Calculated properties

We ran HSE06 on r2SCAN geometries on an O atom (bonded to 2 In and 1 Zn at 1.96 to 2.06 Å) in InGaZnO4 (amorphous, low density, 5.53 g/cm³) (defect-free, melt-quenched sample 6) (remark: such values missed their lab check; a learned potential made the glass) and found that its quadrupole coupling C_Q of ¹⁷O is 5.63 MHz.